DFT results

PET-OMAD-S+D3(BJ) (machine-learned potential) predicts that CaMgSbCl (R-3m) has an atomic volume of 25.3 A^3/atom.
WC gives MgZnLa4N4 (Cmmm) (remark: doubtful: the cell and its end members may not have kept one structure) a ΔH_mix relative to MgLa2N2 (I4/mmm) and ZnLa2N2 (I4/mmm) of 11.10 meV/atom.